crystal  symmetry  functional  calculated difference between the minimum direct gap and the fundamental gap with the optimally tuned hybrid functional [eV]
MgSn2O5  Cmcm, orthorhombic  an optimally tuned hybrid (PBE-based, with a spin-orbit correction)  0.17